Computed values

According to a mean-field microkinetic model on rev-vdW-DF2 (worse than guessing on published processes), three-step thermal ALD of Ir on Ir(211) (CpIr(ethylene)2 → O$_2$ → H$_2$) (doses: 10 Pa for 2 s then 100 Pa for 10 s then 100 Pa for 10 s, with 5 s purges) (remark: this model missed its lab check; every site acts as a step edge in the model; the precursor already loosens a ligand as it lands; the model has no sink for the precursor's carbon, so any that stays limits growth; etching; that may be false, as this functional puts deposition too far uphill; the outcome rests on a by-product's vapour pressure, which is very unsure; etching may be this functional's error) has a net per-cycle Ir growth at 400 °C of -3.3 atoms/nm². At the DD-PBE0 on HSE06 geometries level, a vacancy–Sr defect pair ($\mathrm{V_{O}}$–$\mathrm{Sr_{Hf}}$) in baddeleyite-type hafnium oxide (charge +1, spin 1/2, on the O site with 3 Hf at a mean 2.08 Å, about C1 symmetry, nucleus: Hf with 7 O at 2.06 to 2.24 Å, 3.54 Å from the atom with the most spin) (remark: this charge is never the stable one; the isotropic part lacks core polarization) shows an isotropic component of the ¹⁷⁷Hf hyperfine tensor of -6.38 MHz and a ¹⁷⁷Hf anisotropic hyperfine parameter b (A∥ = a + 2b) of -0.17 MHz. According to r²SCAN with half a core hole, an O atom (neighbours Zn at 1.99 Å (which has 4 O), In at 2.09 Å (5 O), In at 2.14 Å (5 O), In at 2.21 Å (6 O)) in a-InZnO (In:Zn = 2:1) (defect-free, quenched sample 6, 1 eV broadening, energy scale calibrated to ZnO's measured peak) (remark: not checked against measurements; a learned potential made the glass) has an O K-edge σ$_{abs}$ at peak 1 of 2 of 0.91 Mb and a σ$_{abs}$ at O K-edge peak 2 of 2 of 1.17 Mb. According to r²SCAN on r²SCAN+rVV10 geometries, an N atom (bonded to H, C and Si; one of 2 alike) of intact adsorbed SiH2(NHtBu)2 on pristine Ru(0001) (coverage 0.63 per nm²) (remark: at best metastable, as a reacted form is lower) has an atoms-in-molecules (AIM) charge on N in the ground state of -1.60 e, a final-state Bader charge of N, including the core-hole charge of -1.40 e, a Bader electrons gained by the adsorbate upon core-hole creation (overestimates the charge transfer) of 0.34 and a spread of the N 1s initial-state shifts across like atoms (highest minus lowest) of 0.15 eV. At the PBE0-D3(BJ)/SMD//B3LYP-D4 level, Zn–Se bond cleavage in Zn(OH)(H$_2$O)$_2$-SeH (a cluster model of ZnSe) by HBr in aqueous solution (3 further explicit waters, etchant at 1 mol/L, its parts already together, a path on which the metal first binds the new group) (remark: this method missed its lab check; includes the metal's uptake of water; the metal may hold too few waters) shows a ΔG of the reactant complex vs. separated reactants (25 °C) of -59.8 kJ/mol, a relative Gibbs energy of TS1 (Zn-Br formation, 25 °C, separated reactants taken as zero) of -44.5 kJ/mol, a ΔG of the intermediate vs. separated reactants (bond intact, new ligand other than H2O on the metal, 25 °C) of -79.5 kJ/mol, a Gibbs energy at 25 °C of the second transition state, where the zinc–selenium bond breaks, referenced to infinitely separated reactants of -18.9 kJ/mol and a G(product complex) − G(separated reactants) at 25 °C of -26.0 kJ/mol. At the r2SCAN meta-GGA level, Hf on Al's site next to N on O's site in rhombohedral LaAlO3 (R-3c) (charge 0) shows a q$_{Bader}$(O) averaged over 2 atoms 3.4 Å from the defect center of -1.55 e, a q$_{Bader}$(O) averaged over 2 atoms 3.5 Å from the defect center of -1.55 e, a q$_{Bader}$(Al) for one atom 4.9 Å from the defect center of 2.52 e and a q$_{Bader}$(La) for one atom 5.4 Å from the defect center of 2.15 e. According to PBEsol on HSE06 geometries, a Zn–Fe defect pair ($\mathrm{Zn_{Ga}}$–$\mathrm{Fe_{Ga}}$) in wurtzite gallium nitride (P6$_3$mc) (charge -1, spin 5/2, about Cs symmetry, nucleus: Zn with 4 N at 2.02 to 2.03 Å, part of the defect, 3.17 Å from the atom with the most spin) (remark: the isotropic part lacks core polarization) has a ⁶⁷Zn Fermi contact parameter a of 1.59 MHz and an axial hyperfine parameter b(⁶⁷Zn) (where A∥ = a + 2b) of 0.50 MHz. At the r²SCAN ΔSCF level, a Ga atom (with a share of the trapped electrons; neighbours O at 1.91, 2.01, 2.09 and 2.29 Å; nearest metal Ga at 2.92 Å; 1.55 Å from the defect) at an O vacancy (charge 0; the missing O was bonded to 2 In and 2 Ga; nearest metals Ga at 1.6 Å, In at 2.1 Å, Ga at 2.2 Å, In at 2.4 Å and Ga at 3.4 Å) in amorphous In-Ga oxide (In:Ga = 2:1) (remark: not checked against measurements; a learned potential made the glass; the structure isn't a minimum in HSE06) shows a Ga 2p core-level shift (CLS) from the mean Ga binding energy in the pristine film of -0.50 eV.